{"formula": "WMo3Ru12", "sg": "P-6m2", "case": "neutral W-on-Ru antisite (next to 2 Mo, 8 Ru and 2 W), 48-atom cell", "xc": "r2SCAN", "mean radial displacement of the defect's first coordination shell (positive outward) [angstrom]": 0.024, "largest host-atom relaxation distance [angstrom]": 0.112}